{"formula": "tetragonal InNaTe2", "sg": "No. 140", "xc": "DFT-PBEsol", "remark": "doubtful: it includes the strain energy of another functional's geometry", "formation enthalpy [eV atom⁻¹]": -0.55}
{"formula": "cubic In2Ni", "sg": "No. 225", "xc": "PET-OMat-S (machine-learned potential)", "formation enthalpy [eV atom⁻¹]": -0.13}
{"formula": "tetragonal Cu2GePbSe4", "sg": "No. 82", "xc": "DFT-PBE", "remark": "doubtful: it includes the strain energy of another functional's geometry", "formation enthalpy [eV atom⁻¹]": -0.21}
{"formula": "rock-salt NbC", "sg": "Fm-3m", "observed": "formation enthalpy -33.7 kcal/mol, or -0.731 eV/atom (B1, 298 K)", "xc": "DFT-PBE", "formation enthalpy [eV atom⁻¹]": -0.59}
{"formula": "Ta2O5", "sg": "C2/m", "observed": "Ta2O5 (phase not stated): formation enthalpy -2100 kJ/mol (298 K)", "xc": "DFT-PBE", "remark": "doubtful: it includes the strain energy of another functional's geometry", "formation enthalpy [eV atom⁻¹]": -2.80}
{"formula": "monoclinic PtSe4Ti", "sg": "No. 10", "xc": "DFT-PBE", "remark": "doubtful: it includes the strain energy of another functional's geometry", "formation enthalpy [eV atom⁻¹]": -0.66}
{"formula": "trigonal Au4Cu5Sn3", "sg": "No. 156", "xc": "DFT (LDA)", "formation enthalpy [eV atom⁻¹]": 0.05}
{"formula": "tetragonal Co6GaInN2", "sg": "No. 123", "xc": "PET-OMat-S (machine-learned potential)", "formation enthalpy [eV atom⁻¹]": -0.13}